Calculated properties

compound; space group; system; theory; remark; result
InAl5Rb4; Imm2; -; DFT (PBEsol); doubtful: the cell and its end members may not have kept one structure; energy of mixing from Rb2In3 and Rb2Al3 in the I4/mmm structure 11.58 meV/atom
Sn2Ni; Fm-3m; neutral V_{Sn}, 24-atom cell; r2SCAN+rVV10; doubtful; density of states within about 0.4 eV of the Fermi level 0.404 states/eV per atom
In2GeSTe2; I4mm; (110)-oriented surface, 11.8 Å film; vdW-DF2; -; work function 4.36 eV
AuNi3La2As4; P-4m2; neutral V_{La}, 30-atom cell; HSE06 hybrid DFT; -; density of states within about 0.4 eV of the Fermi level 0.358 states/eV per atom
B3AlNAsP2; Pm; -; r2SCAN meta-GGA; -; "density 3.572 g/cm³; mean distance to the nearest neighbour 1.840 Å; lattice constant a 5.666 Å; lattice constant b 3.239 Å; lattice constant c 5.679 Å; β of the conventional cell 110.3 °"
Ir2Ca3B; C2/c; -; MACE-MPA-0 (machine-learned potential); -; lowest optical phonon at the zone centre (negative if imaginary) 41.96 cm⁻¹
ZrCoGe; Pnma; (001) surface, 3.6 Å film; SOGGA; -; density of states within about 0.2 eV of the Fermi level 1.133 states/eV per atom
ScSrSb; P4/nmm; (100)-oriented surface, 6.8 Å film; WC; -; work function 2.34 eV